DFT results

(010)-oriented Rb₂NiS₂ surface (Immm, #71), film thickness 10.7 Å by HISS => electron affinity 3.0 eV
Fe₆Ga₂B (P-62m, #189) by HSE => N(E) within ~0.4 eV of EF 0.262 states/eV per atom, electron spin polarization in an energy window around EF -37.62 %, largest on-site spin moment 2.988 μB
(001)-oriented FeCr₂S₄ surface (C2/m, #12), film thickness 5.1 Å by PBEsol+DMFT => largest paramagnetic-state d-shell local moment at long times 0.479 μB, max. instantaneous d moment 1.931 μB, m*/m_band 1.379
NbS (P3m1), Bi substituting for Nb, 1 in 18 by r2SCAN+SOC => N(E) within ~0.4 eV of EF 0.609 states/eV per atom
YRuIn₃ (Pm-3m, #221), Pt-for-Ru substitution (Pt_{Ru}), substituted fraction x = 1/6 by r2SCAN+rVV10 (remark: doubtful: it includes the strain energy of another functional's geometry) => energy of substitution -1.1 eV
(001)-oriented Ba₂PdO₃ surface (Immm, #71), film thickness 13.2 Å by GGA-PBEsol (remark: doubtful: the gap is so narrow that the bands may be crossed or inverted) => calculated minimum direct energy gap 0.411 eV
Ti₄CrCN₄ (C2/m, #12), neutral C-on-N antisite defect (C_{N}) (next to 2 Cr and 4 Ti), supercell size: 30 atoms by r²SCAN (remark: not the ground state) => N(E) within ~0.4 eV of EF 0.362 states/eV per atom, electron spin polarization in an energy window around EF 4.80 %, M_tot per cell 5.78 μB, largest on-site spin moment 2.495 μB
Zn3Ga2Ge3N8 (P-4), neutral Ga vacancy (site 2 of 2), 32-atom cell by TM (remark: doubtful: the moment doesn't fit the electron count, so bands are partly filled on this k-mesh) => calculated maximum gap around the Fermi energy 0.986 eV, calculated energy of the lowest unoccupied state relative to the highest occupied state 0.000 eV